First-principles data

r2SCAN run on Ni₃Sc₂Si in R3̄m finished: absorption cross section per unit volume of a small sphere in water from 400 to 700 nm = 20 μm²/μm³, absorption cross section per unit volume of a small sphere in water from 700 to 1350 nm = 4.6 μm²/μm³
r2SCAN run on PuBaN₂ in P6₃/mmc finished: absorption cross section per unit volume of a small sphere in water from 400 to 700 nm = 11 μm²/μm³, absorption cross section per unit volume of a small sphere in water from 700 to 1350 nm = 4.1 μm²/μm³
r²SCAN+rVV10 run on AuSb2 in Pnnm finished: absorption cross section per unit volume of a small sphere in water from 400 to 700 nm = 12 μm²/μm³, absorption cross section per unit volume of a small sphere in water from 700 to 1350 nm = 4.0 μm²/μm³
r2SCAN run on PtSc₃C in Pm3̄m finished: absorption cross section per unit volume of a small sphere in water from 400 to 700 nm = 15 μm²/μm³, absorption cross section per unit volume of a small sphere in water from 700 to 1350 nm = 7.7 μm²/μm³
r2SCAN run on Ta₂LiH₆ in C2/m finished: absorption cross section per unit volume of a small sphere in water from 400 to 700 nm = 19 μm²/μm³, absorption cross section per unit volume of a small sphere in water from 700 to 1350 nm = 7.1 μm²/μm³
r2SCAN run on Zn₅Lu₄Ge₆ in Cmc2₁ finished: absorption cross section per unit volume of a small sphere in water from 400 to 700 nm = 8.8 μm²/μm³, absorption cross section per unit volume of a small sphere in water from 700 to 1350 nm = 3.6 μm²/μm³
r2SCAN run on Rh₃Sc₅ in Cmmm finished: absorption cross section per unit volume of a small sphere in water from 400 to 700 nm = 16 μm²/μm³, absorption cross section per unit volume of a small sphere in water from 700 to 1350 nm = 5.5 μm²/μm³
r2SCAN run on PtRhMg₄Si₂ in P6̄m2 finished: absorption cross section per unit volume of a small sphere in water from 400 to 700 nm = 17 μm²/μm³, absorption cross section per unit volume of a small sphere in water from 700 to 1350 nm = 6.0 μm²/μm³